DFT results

Task: estimate the r2SCAN+rVV10 result for α-copper(II) hypophosphite.
Answer: mean Bader atomic volume of copper 9.7 Å^3, mean Bader atomic volume of hydrogen 9.0 Å^3, mean Bader atomic volume of phosphorus 4.7 Å^3 and mean Bader atomic volume of oxygen 14.4 Å^3